Simulation summary

Ba0.754Sr0.246O (space group Fm-3m, No. 225), randomly mixed alloy
functional: r2SCAN meta-GGA
formation energy: -2.8 eV atom⁻¹